Computed values

monoclinic GaPt4Y4 (C2/m); r2SCAN+rVV10; V/N: 21.4 Å³ per atom